Simulation summary

r2SCAN meta-GGA run on SC16 GaAs [Pa-3], Te substituting for Ga, 1 in 32 finished: calculated gap between filled and empty levels = 0.000 eV
DFT (PBEsol) run on B4PAsSb2 [Pmm2], Se substituting for As, 1 in 8 finished: calculated gap between filled and empty levels = 0.000 eV
optPBE-vdW run on tetragonal CaV2O4 [I4_1/amd], Co-on-vanadium substitution (Co_V), substituted fraction x = 1/8 (remark: doubtful: the moment doesn't fit the electron count, so bands are partly filled on this k-mesh) finished: calculated gap between filled and empty levels = 0.000 eV
r2SCAN meta-GGA run on InAlAsSb [Cm], neutral Sb vacancy (site 1 of 4), 32-atom cell finished: calculated gap between filled and empty levels = 0.000 eV
DFT (PBEsol) run on kesterite-type Cu2ZnSnS4, Pd-on-Cu substitution (Pd_Cu) (site 2 of 2), substituted fraction x = 1/8 finished: calculated gap between filled and empty levels = 0.000 eV
DD-r2SCANH run on Zn2SiO4 phase II, vanadium-on-Si substitution, substituted fraction x = 1/4 finished: calculated gap between filled and empty levels = 4.690 eV, net spin moment of the cell = 1 μB, largest spin moment on one atom = 0.831 μB
DD-RSH-CAM run on CdAs2 [I4122], Ta substituting for Cd, 1 in 8 (remark: doubtful: the moment doesn't fit the electron count, so bands are partly filled on this k-mesh) finished: calculated gap between filled and empty levels = 0.000 eV, net spin moment of the cell = 2 μB, largest spin moment on one atom = 1.142 μB
HSE06 hybrid DFT run on AgCd2InS4 [I-42m], Pb substituting for In, 1 in 5 finished: calculated gap between filled and empty levels = 0.414 eV, largest spin moment on one atom = 0.162 μB